formula & system & theory & remark & ¹¹⁵In quadrupole coupling C_Q (eQV_zz/h) [MHz] & quadrupole asymmetry parameter η \\
\hline
amorphous InGaZnO4 with a low mass density of 4.75 g cm⁻³ & In atom (bonded to 5 O; to 6 O without the defect; 2.42 Å from the defect) at an O vacancy (charge +2; the missing O was bonded to 2 In and 1 Zn; nearest metals In at 2.2 Å, Zn at 2.3 Å, In at 2.4 Å, Ga at 3.2 Å and In at 3.5 Å) & r2SCAN meta-GGA & such values missed their lab check, which had only other elements; a learned potential made the glass; includes a lasting rearrangement of the glass; the sign means little, as η is near 1 & -157 & 0.91 \\